Simulation summary

rev-vdW-DF2 gives a nanosheet of triclinic Al2Br8InTl in #2 (1-layer-thick film) a theoretical bandgap energy of 2.36 eV.